Computed values

Crystal; Case; Functional; Remark; ¹⁷O C_Q [MHz]
amorphous InGaZnO4 (cooled at 3 K/ps); O atom (bonded to 2 In, 1 Ga and 1 Zn at 2.01 to 2.26 Å), defect-free, quenched sample 3; r2SCAN with semicore states; "such values missed their lab check; a learned potential made the glass"; -2.21